DFT results

At the r²SCAN+U+rVV10 level, SrPbMnCl6 in P-31c, No. 163 shows an effective mass of electrons in the (001) plane of 1.2 m₀ and a conduction-band effective mass along c of 0.94 m₀.